Simulation summary

Task: estimate the r²SCAN ΔSCF on r²SCAN+rVV10 geometries result for a C atom (bonded to 3 H and Pt; C-Pt 2.10 Å) of intact adsorbed Pt(MeCp)Me3 on adsorbate-free Si(100) with buckled Si-Si dimers in a p(2×2) arrangement (surface coverage 0.85 nm⁻²) (remark: not checked against measurements; partly dissociated, with a bond stretched by over 18%; at best metastable, as a reacted form is lower).
Answer: initial-state part of the C 1s shift (relative to C bonded to 3 H and Pt in gaseous Pt(MeCp)Me3) 0.58 eV